Simulation summary

1. AtCl3 (Cmc21): rev-vdW-DF2 softest optical mode frequency at q = 0 (negative if unstable) 43.41 cm⁻¹
2. Pt$_4$ZnGa$_3$Ge$_4$ (P-43m): r²SCAN softest optical mode frequency at q = 0 (negative if unstable) 73.01 cm⁻¹
3. Cs2SrS2O8 (R-3m): MACE-MPA-0 (machine-learned potential) softest optical mode frequency at q = 0 (negative if unstable) -79.39 cm⁻¹
4. Li$_2$TaBiO$_6$ (R3): GGA-PBEsol softest optical mode frequency at q = 0 (negative if unstable) 155.5 cm⁻¹, ε$_∞$ (isotropic average) 6.093, orientationally averaged refractive index in the long-wavelength limit 2.468, birefringence (n$_e$ − n$_o$) 0.114
5. Ba$_2$GaO$_3$Cl (P4/nmm): MACE-MPA-0 (machine-learned potential) softest optical mode frequency at q = 0 (negative if unstable) 42.28 cm⁻¹
6. K2YO6I (Fm-3m), +2% biaxial strain in the (001) plane: r²SCAN softest optical mode frequency at q = 0 (negative if unstable) 106.5 cm⁻¹
7. K3In2Br5 (I4/mmm), +2.25% shear strain between [110] and [001]: CAM-B3LYP softest optical mode frequency at q = 0 (negative if unstable) 18.18 cm⁻¹
8. CaMg3Sb2N6 (P1): r²SCAN softest optical mode frequency at q = 0 (negative if unstable) 139.0 cm⁻¹, ε$_∞$ (isotropic average) 5.022, orientationally averaged refractive index in the long-wavelength limit 2.241
9. InAl$_3$P$_3$Sb (P3m1), at the lattice parameters of InAl$_3$P$_3$As: rVV10 softest optical mode frequency at q = 0 (negative if unstable) 40.89 cm⁻¹
10. FeCo$_3$Pd$_2$ (P2/m), at the lattice parameters of FeCo$_3$Ni$_2$: GGA-PBEsol softest optical mode frequency at q = 0 (negative if unstable) 111.1 cm⁻¹
11. Au$_6$Ag (P4/mmm): GGA-PBEsol softest optical mode frequency at q = 0 (negative if unstable) 53.50 cm⁻¹, ρ$_{ph}$(300 K) in the ab plane 5.014 μΩ·cm, phonon resistivity ρ$_{ph}$ parallel to c at T = 300 K 5.481 μΩ·cm, electron-phonon mass enhancement parameter λ 0.155, average distance an electron travels between collisions at 300 K 31.72 nm
12. LaFe$_2$Si$_2$ (I4/mmm): r²SCAN softest optical mode frequency at q = 0 (negative if unstable) 134.5 cm⁻¹
13. Rb2Cu2SSe (Amm2): r2SCAN+D3(BJ) softest optical mode frequency at q = 0 (negative if unstable) 30.50 cm⁻¹, ε$_∞$ (isotropic average) 4.137, orientationally averaged refractive index in the long-wavelength limit 2.034
14. Ti2CuB2 (P4/mbm): SevenNet-0 (machine-learned potential) softest optical mode frequency at q = 0 (negative if unstable) 148.5 cm⁻¹
15. Ga$_2$Al$_2$As$_3$Sb (C2), under biaxial strain of -3% in the (001) plane, other dimensions fixed: HSE softest optical mode frequency at q = 0 (negative if unstable) 73.12 cm⁻¹
16. rhombohedral KNbO$_3$, +1.5% [1-100] uniaxial strain, lateral dimensions fixed: GGA-PBEsol softest optical mode frequency at q = 0 (negative if unstable) 163.9 cm⁻¹
17. In$_2$CH$_2$ (P-3m1): HSE softest optical mode frequency at q = 0 (negative if unstable) 107.3 cm⁻¹
18. GeSiS4 (I-4): DFT-LDA softest optical mode frequency at q = 0 (negative if unstable) 105.4 cm⁻¹
19. Cd$_3$ZnSe$_3$Te (Pm), biaxially strained by -0.8% in the (010) plane: GGA-PBEsol softest optical mode frequency at q = 0 (negative if unstable) 32.84 cm⁻¹
20. Pd$_2$Tl$_3$ (P-3m1): GGA-PBEsol softest optical mode frequency at q = 0 (negative if unstable) 62.19 cm⁻¹
21. Cd$_6$S$_5$Te (Cm): Stillinger-Weber (force field) softest optical mode frequency at q = 0 (negative if unstable) 64.63 cm⁻¹
22. Ti$_2$WAl$_3$ (Cmmm): GGA-PBEsol softest optical mode frequency at q = 0 (negative if unstable) 174.5 cm⁻¹, electron-phonon mass enhancement parameter λ 0.425, average distance an electron travels between collisions at 300 K 5.624 nm
23. SrMg$_2$La (P4/mmm): vdW-DF3-opt2 softest optical mode frequency at q = 0 (negative if unstable) 78.58 cm⁻¹
24. Zr$_4$CN (Cmmm), under biaxial strain of +2% in the (010) plane, other dimensions fixed: GGA-PBEsol softest optical mode frequency at q = 0 (negative if unstable) 66.96 cm⁻¹